First-principles data

With r2SCAN+rVV10, we obtain for TiO₂(112) (I4₁/amd) deposited on tetragonal AlInP₂(112) [zincblende (110)] an ideal work of separation (W_sep) of 0.849 J m-2, a d_min (film–substrate) of 1.74 Å and an interface dipole Δ of -0.0448 eV. Calculations on Fm-3m SnTe(100) on P4/nmm Bi2OS2(001) with r2SCAN+rVV10 yield an ideal work of separation (W_sep) of 0.398 J m-2, a d_min (film–substrate) of 3.13 Å and an interface dipole Δ of 0.0350 eV.